First-principles data

| crystal | method | remark | reaction threshold energy from thermochemistry at 0 K [eV] |
|---|---|---|---|
| the gas-phase dissociative ionization e⁻ + SiHFBr2 → SiHFBr⁺ + Br + 2 e⁻ | CCSD(T)//ωB97X-D3(BJ) | not checked against measurements | 11.94 |
| the gas-phase dissociative electron attachment e⁻ + SnH3(SH) → SnH3⁻ + SH | B2GP-PLYP-D3(BJ)//ωB97X-D3(BJ) | not checked against measurements | 1.26 |